Computed values

Compound  Symmetry  Case  Functional  Remark  Result
CF2 adsorbed on TiN(111) whose next N layer is made up entirely of O, with one H per three O, attached to O  -  molecularly adsorbed at 1.08 per nm²  rev-vdW-DF2  an idealized termination; at best metastable, as a reacted form is lower in r2SCAN+rVV10  shortest interfacial C-Ti bond, adsorbate C to substrate Ti 2.15 Å
ruthenium  P63/mmc, no. 194  Os_Ru center  r2SCAN + defect scattering theory  spin-orbit coupling would change it  direction-averaged residual resistivity per atomic percent in the dilute limit 0.116 μΩ cm per at.%; specific residual resistivity along the a axis (dilute limit) 0.125 μΩ cm per at.%; out-of-plane (c-axis) residual resistivity per at.%, dilute limit 0.098 μΩ cm per at.%
gas-phase dissociative ionization e⁻ + Et2O → CH3CH2OCH2CH2⁺ (rearranged) + H + 2 e⁻  -  parent molecule: diethyl ether  CCSD(T)//ωB97X-D3(BJ)  -  0 K thermochemical threshold energy 10.15 eV
Mo3Si  Pm-3n  Si vacancy  RPBE + transition-state theory with r2SCAN vibrations  the same calculation in r2SCAN missed its lab check on diffusion in compounds; an unusually large prefactor, for which the harmonic approximation is untested  log₁₀ of the defect's own diffusivity (cm²/s, not multiplied by defect concentration) at 300 °C -34.7
α-quartz silica  P3221, no. 154  O_i-Zr_Si complex, charge +2, spin 1, about C1 symmetry, nucleus: O with 2 Si at 1.61 to 1.62 Å, 2.57 Å from the atom with the most spin  r2SCAN on HSE06 geometries  -  eQV_zz/h at the ¹⁷O nucleus -5.14 MHz; N↑ − N↓ in the atom's Voronoi cell 0.017 electrons
gaseous TaCl4Br  -  name: bromotetrachlorotantalum  ωB97M-V//ωB97X-D3(BJ)  -  weight of Br-centered 4p orbitals in the vertical-ionization hole orbital 70 %; weight of Cl-centered 3p orbitals in the vertical-ionization hole orbital 30 %; RMS radius of the orbital vacated by vertical ionization 2.1 Å
Cu(111) (clean surface)  -  reaction RuO4 → RuO3* + O* at a full inhibitor layer of 1-hexyne (bound by BuCCH → C6H9* + ½ H2; 6.1 per nm²), cell footprint 1.48 nm²  optB88-vdW//r2SCAN+rVV10  not checked against measurements; the inhibitors move aside, over an unknown barrier  reaction energy to the adsorbed products, relative to the separated reactants -1.22 eV
third intermediate in the aqueous cleavage of the Si-O bond of Si(OH)3-OAl(OH)2(H2O) (a cluster model of a silicate of Al) by water (helped by H3PO4)  -  3 further explicit waters, etchant at 1 mol/L, associative path; at this point: adduct  ωB97M-V/SMD//B3LYP-D4  -  Wiberg bond index of the Si–O bond to the leaving group 0.36; IAO partial charge of the central Si 1.88 e; IAO charge on the leaving O -0.87 e
gas-phase dissociative electron attachment e⁻ + MnMe → Mn + CH3⁻  -  -  CCSD(T)//ωB97X-D3(BJ)  not checked against measurements; a ground state's spin is unsure  0 K thermochemical threshold energy 1.27 eV
scandium replacing aluminum paired with oxygen replacing nitrogen at the 180-degree domain wall on (21-30) in wurtzite AlN  -  kinked IDB*, kink spacing 2½ cells, migrating by kink motion, charge state +1, defect at fractional coordinates (0.333, 0.667, 0) and (-0.333, 0.333, 0) of the nonpolar parent cell, one defect per 123 Å² of wall  LDA on r2SCAN+rVV10 geometries  not checked against measurements; uncorrected for its images' field, which can attract the wall  E_a for domain-wall motion past the defect (overall, easy direction) 1.675 eV; overall migration barrier of the domain wall past the defect in the harder direction 1.724 eV
InGaZnO4 quenched into the amorphous state at 270 K ps⁻¹  -  O atom (bonded to 3 In and 1 Ga; 2.62 Å from the defect) at an O vacancy holding one H (charge +1; as H on metal; the missing O was bonded to 2 In and 2 Zn; nearest metals In at 1.9 Å, In at 2.4 Å, Zn at 2.8 Å, Zn at 2.8 Å and Zn at 3.0 Å)  r²SCAN  such values missed their lab check; a learned potential made the glass; the sign means little, as η is near 1  ¹⁷O quadrupolar coupling constant C_Q -2.53 MHz; electric field gradient asymmetry parameter 0.90
a-InGaZnO (In:Ga:Zn = 3:2:1)  -  O atom (bonded to 1 In and 2 Ga; 2.97 Å from the defect) at interstitial H (charge +1; as a hydroxyl; nearest metals Ga at 2.4 Å, Ga at 2.7 Å, In at 2.8 Å, Ga at 3.1 Å and Ga at 3.4 Å)  LAK on r2SCAN geometries  such values missed their lab check; a learned potential made the glass  ¹⁷O quadrupolar coupling constant C_Q 5.58 MHz